the aqueous oxidation of the Ga-N bond of GaCl2(H2O)-NH2 (a cluster model of GaN) by Br2 (3 further explicit waters, etchant at 1 mol/L, multistep oxidation) was studied in LC-ωPBE-D3(BJ)/SMD//B3LYP-D4 (remark: this method missed its lab check; a lower path may exist; rough, as its top isn't a saddle; the metal has fewer neighbors than in many solids, so may react far more easily than its film; the metal may hold too few waters; ωB97M-V's barriers on metals are below measured ones), where its overall free-energy barrier ΔG‡ (25 °C, largest climb from the reactants or any earlier minimum) equals 88.6 kJ mol⁻¹ and its log10 of the pseudo-first-order Eyring rate constant per bond in s⁻¹ at 25 °C and 1 mol/L etchant equals -2.7.